Simulation summary

ruthenium (0001) surface with an ordered (2×2) oxygen adlayer in hcp hollows at 1/4 monolayer coverage, reaction RuO4 → RuO3* + O*, 1.01 nm² supercell; r²SCAN+rVV10 (remark: this method missed its lab check on barriers); apparent activation energy relative to the separated reactants -3.51 eV
amorphous Al2O3 with 7.2 OH per nm², reaction O-H* + MoOCl4 → O-MoOCl3* + HCl at a full inhibitor layer of bis(dimethylamino)dimethylsilane (bound by SiMe2(NMe2)2 + H* → SiC4H12N* + C2H7N; 1.8 per nm²), less one molecule per cell,, 1.11 nm² cell; HSE06-D3(BJ)//r²SCAN+rVV10 (remark: not checked against measurements; one patch of a glass that a learned potential made; the slab has a lower form); apparent activation energy relative to the separated reactants -1.03 eV; activation barrier from the adsorbed state 0.29 eV; ΔE_TS, inhibited minus uninhibited surface, each at its best site 0.35 eV
W (110), bare, reaction Ru(EtCp)2 → Ru(EtCp)* + EtCp* (Ru(EtCp)2 = bis(ethylcyclopentadienyl)ruthenium) at a full inhibitor layer of bis(dimethylamino)dimethylsilane (bound by SiMe2(NMe2)2 → SiC4H12N* + C2H6N*; 1.3 per nm²), 1.48 nm² supercell; optB88-vdW//r²SCAN+rVV10 (remark: not checked against measurements; from a constrained structure, not a true saddle; the inhibitors move aside, over an unknown barrier); apparent activation energy relative to the separated reactants 1.86 eV; activation barrier from the adsorbed state 2.76 eV; ΔE_TS, inhibited minus uninhibited surface, each at its best site 4.62 eV
a-HfO₂ (6.7 OH/nm²), reaction [C2H3O2]* + Ru(tmm)(CO)3 → [C2H3O2]Ru(tmm)(CO)2* + CO (Ru(tmm)(CO)3 = tricarbonyl(trimethylenemethane)ruthenium) at a full inhibitor layer of acetic acid (bound by AcOH + OH* → C2H3O2* + H2O; 6.7 per nm²), 1.19 nm² supercell; HSE06-D3(BJ)//r²SCAN+rVV10 (remark: not checked against measurements; an unconfirmed saddle; one patch of a glass that a learned potential made); apparent activation energy relative to the separated reactants 1.32 eV; activation barrier from the adsorbed state 1.97 eV
α-cristobalite SiO₂(101) surface with 4.9 single silanols/nm², etch step (*O)3SiF + HCl(g) + H2O(g) → (*O)2SiClF + *OH + H2O(g) (HCl breaking the Si-O back bond, with H2O as the proton's relay), 1.63 nm² surface cell; HSE06-D3(BJ)//r²SCAN+rVV10 with a CCSD(T) cluster correction (remark: r2SCAN+rVV10 missed its lab check on barriers); E_TS (relative to separated reactants) 0.80 eV; activation energy of the reverse reaction starting from the adsorbed products 0.39 eV
SiOₓ glass (x = 1.75, simulated as Si₄₀O₇₀), reaction Si-Si + HF → Si-F + H-Si of one molecule with one Si-Si bond, reaction at one typical bond 2.38 Å long, with 3 O and 1 Si around the attacked silicon and 3 O and 1 Si around the outgoing one, whose remaining bonds lie 109°, 110° and 117° from the reacting bond; rev-vdW-DF2 on r²SCAN+rVV10 geometries (remark: barely checked against measurements; the glass is a bond-switching model; other bonds change too; probably about 0.2 eV too low, to judge by coupled cluster on molecules); energy of the activated complex relative to the free gas and the bare glass 1.55 eV; ΔE‡ relative to the molecule's lowest minimum beside the bond 1.86 eV
Cu (111), bare, reaction Ru(tmm)(CO)3 → Ru(CO)3* + tmm* (Ru(tmm)(CO)3 = tricarbonyl(trimethylenemethane)ruthenium) at a full inhibitor layer of hexanethiol (bound by HexSH → C6H13S* + ½ H2; 6.1 per nm²), less one molecule per cell,, 1.48 nm² supercell; rev-vdW-DF2//r²SCAN+rVV10 (remark: not checked against measurements; a surface atom is drawn up, over an unknown barrier; from a constrained structure, not a true saddle); apparent activation energy relative to the separated reactants 3.76 eV; activation barrier from the adsorbed state 4.25 eV; ΔE_TS, inhibited minus uninhibited surface, each at its best site 3.76 eV
Pt (111), bare, reaction Ru(chd)(CO)3 → Ru(chd)(CO)2* + CO* (Ru(chd)(CO)3 = tricarbonyl(1,3-cyclohexadiene)ruthenium), 1.07 nm² supercell; optB88-vdW//r²SCAN+rVV10 (remark: r2SCAN+rVV10 missed its lab check on barriers; a lower path may exist; its electronic state is in doubt); apparent activation energy relative to the separated reactants -2.68 eV
hydroxylated monoclinic ZrO2(-111), with 4.5 bridging OH per nm², reaction SiMe3(NMe2) → SiMe3* + NMe2* (SiMe3(NMe2) = (dimethylamino)trimethylsilane), 1.33 nm² cell; HSE06-D3(BJ)//r²SCAN+rVV10 (remark: r2SCAN+rVV10 missed its lab check on barriers; the saddle may be that of another motion); apparent activation energy relative to the separated reactants -0.01 eV
amorphous Si3N4 with 4.3 NH2 and 4.3 NH per nm², reaction N-H* + Ru(C6H6)(chd) → N-Ru(C6H6)(chd·H)* (Ru(C6H6)(chd) = (benzene)(1,3-cyclohexadiene)ruthenium) at a full inhibitor layer of acetylacetone (enol) (bound by Hacac + NH2* → C5H7O2* + NH3; 3.4 per nm²), 1.16 nm² cell; HSE06-D3(BJ)//r²SCAN+rVV10 (remark: not checked against measurements; from a constrained structure, not a true saddle; its edge-sharing tetrahedra may be unusually reactive; one patch of a glass that a learned potential made; the slab has a lower form); apparent activation energy relative to the separated reactants 5.79 eV; activation barrier from the adsorbed state 6.43 eV; ΔE_TS, inhibited minus uninhibited surface, each at its best site 4.83 eV
bare TiN(100), reaction [C2H5O]* + Mo(PhEt)2 → [C2H5O]Mo(PhEt)* + PhEt (Mo(PhEt)2 = bis(ethylbenzene)molybdenum) at a full inhibitor layer of ethanol (bound by EtOH → C2H5O* + ½ H2; 6.7 per nm²), 1.78 nm² cell; optB88-vdW//r²SCAN+rVV10 (remark: not checked against measurements; from a constrained structure, not a true saddle); apparent activation energy relative to the separated reactants 2.68 eV
Cu2O(100) with 5.6 bridging OH per nm² (a model of copper's native oxide), reaction HfCl4 → HfCl3* + Cl* at a full inhibitor layer of butanethiol (bound by BuSH + OH* → C4H9S* + H2O; 5.6 per nm²), 1.43 nm² cell; HSE06-D3(BJ)//r²SCAN+rVV10 (remark: not checked against measurements; from a constrained structure, not a true saddle); apparent activation energy relative to the separated reactants 3.21 eV; activation barrier from the adsorbed state 3.60 eV; ΔE_TS, inhibited minus uninhibited surface, each at its best site 4.49 eV
a-Ta₂O₅ (4.7 OH/nm²), reaction [C4H9O3P]H* + MoCl5 → [C4H9O3P]MoCl4* + HCl at a full inhibitor layer of butylphosphonic acid (bound by BuPO3H2 + OH* → PC4H10O3* + H2O; 4.7 per nm²), 1.27 nm² supercell; rev-vdW-DF2//r²SCAN+rVV10 (remark: not checked against measurements; an unconfirmed saddle; one patch of a glass that a learned potential made; the slab has a lower form); apparent activation energy relative to the separated reactants 1.86 eV; activation barrier from the adsorbed state 2.40 eV
amorphous Si₃₆F₈O₆₈ representing fluorosilicate glass (SiOF) with 7 at.% F, reaction Si-F + HBr → Si-Br + HF of one molecule with one Si-F bond, one bond (1.58 Å) selected as representative, nearest neighbors of the attacked Si: F 1.58 Å, O 1.60 Å, O 1.62 Å, O 1.62 Å, leaving F bonded to 1 Si; r²SCAN on r²SCAN+rVV10 geometries (remark: barely checked against measurements; the glass is a bond-switching model; probably about 0.2 eV too low, to judge by coupled cluster on molecules); energy of the activated complex relative to the free gas and the bare glass 1.94 eV; ΔE‡ relative to the molecule's lowest minimum beside the bond 2.07 eV
amorphous TiO2, reaction Ti-O + H2 → Ti-H + H-O of one molecule with one Ti-O bond, at one 2.22 Å bond picked as typical, with the attacked Ti bonded to 6 O, and the leaving O to 4 Ti at angles of 101°, 109° and 141° to the bond; r²SCAN on r²SCAN+rVV10 geometries (remark: barely checked against measurements; a learned potential made the glass; other bonds change too; probably about 0.2 eV too low, to judge by coupled cluster on molecules; the search is unsure in glasses with a metal; reducing the cations instead may be far more favourable; includes a lasting rearrangement of the glass); energy of the activated complex relative to the free gas and the bare glass 2.14 eV
Si-rich a-SiN:H with 13 at.% H (Si₅₂N₅₆H₁₆ model), reaction Si-H + HF → Si-F + H2 of one molecule with one Si-H bond, one representative bond, length 1.48 Å, reacting Si center with 1 H and 3 N neighbors, departing H with 1 Si; r²SCAN on r²SCAN+rVV10 geometries (remark: barely checked against measurements; the glass is a bond-switching model; probably about 0.2 eV too low, to judge by coupled cluster on molecules); energy of the activated complex relative to the free gas and the bare glass 1.34 eV; ΔE‡ relative to the molecule's lowest minimum beside the bond 1.66 eV
hydrogenated amorphous silicon nitride (SiN:H) with 20% H (modelled as Si44N62H26), reaction Si-N + H2 → Si-H + H-N of one molecule with one Si-N bond, at one 1.88 Å bond picked for a low transition state, with the attacked Si bonded to 4 N, and the leaving N to 3 Si at angles of 119° and 129° to the bond; PBE0-D3(BJ) on r²SCAN+rVV10 geometries (remark: barely checked against measurements; the glass is a bond-switching model; probably about 0.2 eV too low, to judge by coupled cluster on molecules; counted from a lower form of the glass); energy of the activated complex relative to the free gas and the bare glass 1.12 eV
amorphous Si₂N₂O (1.7 NH₂/nm², 3.4 OH/nm², 3.4 NH/nm²), reaction O-H* + SiHCl3 → O-SiHCl2* + HCl, 1.18 nm² supercell; r²SCAN+rVV10 (remark: this method missed its lab check on barriers; its edge-sharing tetrahedra may be unusually reactive; one patch of a glass that a learned potential made; the slab has a lower form); apparent activation energy relative to the separated reactants -0.21 eV
BPSG (Si₂₈B₆P₄O₇₅ model, Si:B:P = 14:3:2), reaction P-O + H2O → P-OH + H-O of one molecule with one P-O bond, single reaction site chosen for low E_product, 1.58 Å bond, first shell of attacked P: 4 O, of leaving O: 1 P and 1 Si, θ(P–O–Si) = 122°; PBE0-D3(BJ) on r²SCAN+rVV10 geometries (remark: barely checked against measurements; the glass is a bond-switching model; other bonds change too; probably about 0.2 eV too low, to judge by coupled cluster on molecules); energy of the activated complex relative to the free gas and the bare glass 1.31 eV; ΔE‡ relative to the molecule's lowest minimum beside the bond 1.81 eV
amorphous SiOCN network in which 11% of the atoms are hydrogen (simulation cell Si₄₀O₄₀N₁₈C₁₀H₁₄), reaction Si-C + NH3 → Si-NH2 + H-C of one molecule with one Si-C bond, arithmetic mean across 3 typical bonds; r²SCAN on r²SCAN+rVV10 geometries (remark: barely checked against measurements; the glass is a bond-switching model; probably about 0.2 eV too low, to judge by coupled cluster on molecules); energy of the activated complex relative to the free gas and the bare glass 2.46 eV
Si₂₇C₁₈O₄₅H₅₄ model of organosilicate glass (SiCOH) with a methyl-to-silicon ratio of 2:3, reaction Si-O + HBr → Si-Br + H-O of one molecule with one Si-O bond, at one 1.64 Å bond selected for a low product energy, attacked Si coordinated by 3 O and 1 C, leaving O by 2 Si, Si–O–Si angle 134°; rev-vdW-DF2 on r²SCAN+rVV10 geometries (remark: barely checked against measurements; the glass is a bond-switching model; probably about 0.2 eV too low, to judge by coupled cluster on molecules); energy of the activated complex relative to the free gas and the bare glass 1.16 eV; ΔE‡ relative to the molecule's lowest minimum beside the bond 1.22 eV